First-principles data

We ran hybrid DFT (HSE06) on the point defect In(Si) in SiC (I-4m2) (-1.2% biaxial strain in the (001) plane, 1/16 doping) and found that its calculated largest gap near EF is 1.825 eV and its calculated HOMO-LUMO energy gap ΔEHL is 0.000 eV. In experiments on undoped SiC (4H, P63mc), the band gap is 3.2 eV (300 K).
We ran DFT-PBE on the (100) Mn2SiGe surface (P2_1) (thickness t = 4.6 Å) and found that its work function is 4.36 eV.
We ran optB88-vdW on Ge substituting for Ga in Hf5Ga3 (P63/mcm) (16.7% Ge) and found that its D(E) averaged from about 0.4 eV below to about 0.4 eV above EF is 0.599 states/eV per atom.
When the (110) AlTaO4 surface (I4_1md) (thickness t = 6.9 Å) is calculated with DFT (r2SCAN), the specific surface energy is 1.36 J m⁻².
We ran PBE+D3(BJ) on the point defect Cl(S) (next to 3 Mo) in TaMoS4 (P-6m2) (doped with 25% chlorine) and found that its D(E) averaged from about 0.4 eV below to about 0.4 eV above EF is 0.699 states/eV per atom.
We ran DFT-PBE on zinc-blende InP (F-43m) and found that its unit cell dimension a is 5.959 angstrom, its theoretical density is 4.576 g cm⁻³, its mean nearest-neighbour distance is 2.580 angstrom and its average nearest-neighbor distance around In (CN = 4) is 2.580 angstrom. In experiments on it, a = 5.869 Å (zincblende, table headed low temperature) and the density is 4.81 g/cm³.
When ScInO3 (R-3) is calculated with DFT-PBE (remark: without LO-TO splitting), the highest Γ-point phonon frequency is 598 cm⁻¹.
We ran DFT-PBE on the (11-20) CuGaSSe surface (P3m1) (thickness t = 7.9 Å) and found that its specific surface energy is 0.11 J m⁻².
When the (010) AgAlSSe surface (Cc) (thickness t = 4.1 Å) is calculated with DFT-PBE, the specific surface energy is 0.29 J m⁻².
We ran DFT (r2SCAN) on the (11-20) surface of Ca2PI (R-3m) (12.9 Å film) and found that its specific surface energy is 0.78 J m⁻².
When a slab model of the (10-11) surface of TiO (thickness ≈ 7 Å, Se substituted for the outermost O) is calculated with DFT-PBEsol, the work function is 4.48 eV.
We ran PET-MAD-S 1.6 (machine-learned potential) on the point defect Si(Sn)^{×} in Si3Ge2Sn (P3m1) (24-atom supercell, referenced to the pure elements) and found that its energy of formation is -0.38 eV.
When Sn2PbCdSeTe3 (Pmmm) is calculated with HSE03, the calculated energy gap is 0.00 eV.
When Y2TaNbO8 (C2) is calculated with DFT (r2SCAN), the formation energy from the elements is -3.56 eV per atom.
We ran DFT-PBEsol on the point defect V(S)^{×} (next to 1 Cu and 3 Zr) in LiCuZr4S8 (I-4m2) (28-atom supercell, referenced to the pure elements) (remark: doubtful: it includes the strain energy of another functional's geometry) and found that its energy of formation is 4.00 eV.
When the (10-10) ZrSiC2 surface (P6_3mc) (thickness t = 11.4 Å) is calculated with DFT-PBEsol, the electron affinity χ is 3.01 eV.